Calculations on gaseous MnH(CO)3⁻ (doublet, anion of: tricarbonylhydridomanganese) with ωB97X-D3(BJ) yield a widest angle at manganese between Mn–C and Mn–H bonds of 180 deg.